DFT-PBEsol predicts that Y$_2$Tc$_3$Rh (#194) has a density of 8.99 g/cm³, an energy above competing phases of 8 meV/atom and a states at Fermi level of 0.64 per eV per atom.
r2SCAN+rVV10 gives the (201) surface of K3AgAl4O8 (P21) (remark: may be polar) a surface energy of 1.2 J/m².